Simulation summary

r²SCAN gives Br bound to the Cu vacancy in CuAl2 (I4/mcm) (6 Al and 2 Cu around Br, a single Al shifted from its regular site to one normally occupied by Cu, counting the energy to form the vacancy, Br uptake from HBr giving off H2, removed Cu placed in a pure Cu reservoir) (remark: not checked against measurements) an energy of solution ΔE_sol (ZPE not included) of 3.07 eV and a dissolution energy including zero-point vibrational energy of 3.07 eV.